DFT results

[PBEsol on HSE06 geometries] diamond cubic Si [Fd-3m], Bi on Si's site, charge 0, spin 1/2, about Td symmetry, nucleus: Si with 3 Si at 2.33 Å and 1 Bi at 2.63 Å, with the most spin, mean of 4 alike (remark: the cell is far too small for this state; the isotropic part lacks core polarization): ²⁹Si isotropic hf coupling (Axx + Ayy + Azz)/3 = -2.67 MHz, ²⁹Si dipolar hyperfine coupling T (A∥ = a_iso + 2T) = -4.23 MHz
[r2SCAN on HSE06 geometries] 4H-silicon carbide, complex formed by a Si-on-C antisite defect and a Mg atom occupying a Si lattice site (Si_{C}–Mg_{Si}), 4H polytype, charge +3, spin 1/2, on the quasi-cubic site of C and the quasi-cubic site of Si, about Cs symmetry, nucleus: Si with 4 C at 1.86 to 1.89 Å, 2.86 Å from the atom with the most spin, mean of 3 alike (remark: the isotropic part lacks core polarization): ²⁹Si isotropic hf coupling (Axx + Ayy + Azz)/3 = -22.4 MHz, ²⁹Si dipolar hyperfine coupling T (A∥ = a_iso + 2T) = -2.09 MHz